DFT results

* orthorhombic C3 Ge2 Si3 [No. 38], neutral interstitial Ge, 32-atom supercell, elemental reference states: PET-OMat-S (machine-learned potential) formation enthalpy 4.0 eV
* tetragonal Cu2 In1 O4 [No. 88], neutral In vacancy, 28-atom supercell: BEEF-vdW density of states within about 0.4 eV of the Fermi energy 0.272 states/eV per atom, net spin magnetization integrated over the cell 0.000 μB, maximum site-projected spin moment 0.000 μB
* Cd5SeTe4 [I-4m2], (100) surface, 4.5 Å film: PBEsol+D3 (remark: doubtful: it includes the strain energy of another functional's geometry) surface formation energy 0.4 J/m2
* rhombohedral Au1 Ba1 O2 [No. 166]: DFT-PBEsol K_0 49 GPa